When gold substituting for silicon (AuSi) in Cu2 Hg1 S4 Si1 in Pmn2$_{1}$ (1 out of 4) is calculated with DFT (LDA) (remark: doubtful: it includes the strain energy of another functional's geometry), the substitution energy is 3.29 eV.
We ran DFT-r2SCAN on nickel substituting for chromium (NiCr) in Au1 Cr1 Pd2 in P4/mmm (1 out of 8) (remark: doubtful) and found that its substitution energy is 0.75 eV.
When antimony substituting for zinc (SbZn) (12-fold site) in N1 Zn3 Zr3 in Fd$\bar{3}$m (1 out of 12) is calculated with DFT-PBEsol, the substitution energy is -0.05 eV.
We ran DFT-PBEsol on gold substituting for platinum (AuPt) (site 4 of 4) in La7 Pt4 Ru1 in Cm (1 out of 12) and found that its substitution energy is 0.81 eV.
We ran DFT (LDA) on antimony substituting for bismuth (SbBi) in Ba1 Bi2 Mn2 in I4/mmm (1 out of 10) (remark: not the ground state; doubtful: it includes the strain energy of another functional's geometry) and found that its substitution energy is -0.49 eV.
When lead substituting for gallium (PbGa) in Ag1 Ga1 Se4 Zn2 in Pm (1 out of 4) is calculated with r²SCAN+rVV10 (remark: doubtful: it includes the strain energy of another functional's geometry), the substitution energy is 0.95 eV.
We ran rMS-RPBEl on Nb substituting for V in V2CdCl6 in C2/m (1 in 6) (remark: not the ground state; doubtful: it includes the strain energy of another functional's geometry) and found that its substitution energy is 1.66 eV.
When vanadium substituting for chromium (next to 4 Cr and 4 Ti) in Cr2 Mn1 Ti1 in F$\bar{4}$3m (1 out of 16) is calculated with DFT-PBEsol, the substitution energy is 0.04 eV.
When Au substituting for Ir in Y4RuIr in C2/c (1 in 4) is calculated with PET-MAD-S 1.6 (machine-learned potential), the substitution energy is 0.21 eV.
We ran vdW-DF2 on P substituting for S (next to 3 Pt) in Sn2PtS2Se4 in P3m1 (1 in 8) and found that its substitution energy is 0.61 eV.
We ran optPBE-vdW on yttrium substituting for molybdenum (YMo) in AlB2-type MoB$_{2}$ (1 out of 8) and found that its substitution energy is -1.53 eV.
When Sn substituting for Zn (site 1 of 3) in Ca2Zn4InGa3 in C222 (1 in 12) is calculated with PET-OMat-S (machine-learned potential), the substitution energy is 0.03 eV.